1. LiZnInCl6 (space group P-31c, trigonal): DFT-r2SCAN E_f -1.5 eV per atom
2. Sr3BiRhO6 (space group R-3c): r2SCAN shifted to the HSE06 gap + spin-orbit coupling direct absorption edge (α = 1 μm⁻¹) 2.76 eV, computed blueshift of the absorption onset from the bandgap 0.03 eV, direct absorption edge (α = 10 μm⁻¹) 2.96 eV, optical absorption coefficient for vertical transitions at a wavelength of 589 nm 0.00 per μm, ideal solar conversion efficiency of a 0.5 micron thick PV cell without phonon-assisted absorption 7.6 %
3. Mn2Pd6Ag (space group C2/m, monoclinic): DFT-r2SCAN (remark: metallic, and in good metals electrons carry most of the heat) B/G ratio 2.87, longitudinal wave speed c_L 4.64 km s⁻¹, v_t 2.26 km s⁻¹, mean acoustic wave velocity 2.54 km s⁻¹, θ_Debye 306 K, minimum lattice thermal conductivity κ_min 0.83 W/m-K
4. SrCu2In3 (space group P6/mmm, hexagonal): DFT-r2SCAN reflectivity at 450 nm 60 %, reflectivity at 550 nm 65 %, reflectivity at 633 nm 65 %, reflectivity at 650 nm 66 %